Simulation summary

[r2SCAN+rVV10] Ba₄HfAs₄ (space group P4₂/nmc, #137): maximum acousto-optic figure of merit M_2 for longitudinal waves = 32.10 10⁻¹⁵ s³/kg, Brillouin figure (n⁷p²/ρv)_max = 934 10⁻⁹ m² s/kg, orientation-averaged dn/dp = 20.14 10⁻³ per GPa, largest stress-optical coefficient = 18.28 per TPa
[r2SCAN+rVV10] Bi3TiNbO9 (space group P21): maximum acousto-optic figure of merit M_2 for longitudinal waves = 7.43 10⁻¹⁵ s³/kg, Brillouin figure (n⁷p²/ρv)_max = 365 10⁻⁹ m² s/kg, orientation-averaged dn/dp = 8.24 10⁻³ per GPa, largest stress-optical coefficient = 8.64 per TPa
[r2SCAN+rVV10] YCu₂ScTe₄ (space group P2/m, #10): maximum acousto-optic figure of merit M_2 for longitudinal waves = 150.79 10⁻¹⁵ s³/kg, Brillouin figure (n⁷p²/ρv)_max = 8204.5 10⁻⁹ m² s/kg, orientation-averaged dn/dp = 42.22 10⁻³ per GPa, largest stress-optical coefficient = 50.86 per TPa
[r2SCAN+rVV10] cubic BP: maximum acousto-optic figure of merit M_2 for longitudinal waves = 3.07 10⁻¹⁵ s³/kg, Brillouin figure (n⁷p²/ρv)_max = 197.1 10⁻⁹ m² s/kg, orientation-averaged dn/dp = -0.52 10⁻³ per GPa, largest stress-optical coefficient = 8.70 per TPa
[r2SCAN+rVV10] CsAlF₄ (space group P6̄2m, #189): maximum acousto-optic figure of merit M_2 for longitudinal waves = 2.18 10⁻¹⁵ s³/kg, Brillouin figure (n⁷p²/ρv)_max = 47.9 10⁻⁹ m² s/kg, orientation-averaged dn/dp = 8.82 10⁻³ per GPa, largest stress-optical coefficient = 0.5 per TPa
[r2SCAN+rVV10] chalcopyrite ZnSiAs2 (space group I-42d): maximum acousto-optic figure of merit M_2 for longitudinal waves = 42.93 10⁻¹⁵ s³/kg, Brillouin figure (n⁷p²/ρv)_max = 179.7 10⁻⁹ m² s/kg, orientation-averaged dn/dp = -12.55 10⁻³ per GPa, largest stress-optical coefficient = 29.9 per TPa
[r2SCAN+rVV10] CaAl₂Ge₂O₈ (space group P1̄, #2): maximum acousto-optic figure of merit M_2 for longitudinal waves = 1.21 10⁻¹⁵ s³/kg, Brillouin figure (n⁷p²/ρv)_max = 54.8 10⁻⁹ m² s/kg, orientation-averaged dn/dp = 3.30 10⁻³ per GPa, largest stress-optical coefficient = 6.72 per TPa
[r2SCAN+rVV10] Dy(CN2)F (space group Cmcm): maximum acousto-optic figure of merit M_2 for longitudinal waves = 6.25 10⁻¹⁵ s³/kg, Brillouin figure (n⁷p²/ρv)_max = 210 10⁻⁹ m² s/kg, orientation-averaged dn/dp = 5.65 10⁻³ per GPa, largest stress-optical coefficient = 8.14 per TPa